Simulation summary

| Formula | Space group | Case | Functional | ²⁷Al nuclear quadrupole coupling constant (NQCC) [MHz] | Local spin population from Voronoi analysis [electrons] |
|---|---|---|---|---|---|
| wurtzite AlN | P63mc | Ga on Al's site next to a vacancy of Al, charge -2, spin 1/2, about Cs symmetry, nucleus: Al with 4 N at 1.88 to 1.90 Å, 4.6 Å from the atom with the most spin, mean of 2 alike | PBEsol on HSE06 geometries | 2.05 | 0.003 |